Computed values

Compound  Symmetry  Case  Functional  Remark  E_form [eV]
WSnS2TeSe  P3m1, trigonal  neutral antisite tellurium on the selenium sublattice, 24-atom cell, from the pure elements  PET-OMAD-S (machine-learned potential)  doubtful: it includes the strain energy of another functional's geometry  0.9
HfTaCN  R3m  neutral N vacancy, 28-atom cell, from the pure elements  GGA-PBE  doubtful: it includes the strain energy of another functional's geometry  2.6
AlSc2YN4  P2/m, monoclinic  neutral nitrogen-site vacancy (next to 1 Al, 3 Sc and 2 Y), 32-atom cell, from the pure elements  LDA  -  3.7
Cd3ZnBe2Te6  P1, triclinic  neutral antisite zinc on the cadmium sublattice (site 1 of 3), 36-atom cell, from the pure elements  GGA-PBEsol  -  -0.1
InScN2  Pmm2, orthorhombic  neutral antisite scandium on the indium sublattice (site 1 of 3), 24-atom cell, from the pure elements  MACE-MPA-0 (machine-learned potential)  -  -4.5
Al3ScN4  Pm-3m, cubic  neutral aluminum-site vacancy, 32-atom cell, from the pure elements  GGA-PBE  doubtful: it includes the strain energy of another functional's geometry  6.6
RbKAl2F8  Cmmm  neutral F interstitial, 24-atom cell, from the pure elements  r2SCAN+rVV10  doubtful: it includes the strain energy of another functional's geometry  0.8
WHfN  P31m, trigonal  neutral antisite hafnium on the tungsten sublattice, 27-atom cell, from the pure elements  rev-vdW-DF2  doubtful: it includes the strain energy of another functional's geometry  -1.5